Simulation summary

| Crystal | Case | Functional | Remark | Result |
|---|---|---|---|---|
| an O vacancy with 2 N in place of 2 O beside it near the interface of amorphous SiO2 on amorphous InGaZnO4 | 1.6 Å into the amorphous SiO2 from interface 1 | r2SCAN | one site in one model; one charge is only metastable; includes a wider rearrangement of the stack; an unsure charge correction; the same calculation in HSE06 missed its lab check | +6/+5 trap level above the valence band edge of amorphous InGaZnO₄ -0.48 eV; +6/+4 trap level above the valence band edge of amorphous InGaZnO₄ -0.47 eV; +5/+4 trap level above the valence band edge of amorphous InGaZnO₄ -0.46 eV |
| N on O's site near the interface of amorphous Al2O3 on amorphous InGaZnO4 | 0.6 Å into the amorphous InGaZnO4 from interface 2, at a site bonded to 1 Al + 1 Ga + 1 In | HISS | one site in one model; a metastable level in HSE06; includes a wider rearrangement of the stack; not converged with the cell's size; an unsure charge correction; the same calculation in HSE06 missed its lab check | +3/+2 trap level above the valence band edge of amorphous InGaZnO₄ 2.08 eV; +2/+1 trap level above the valence band edge of amorphous InGaZnO₄ 1.42 eV |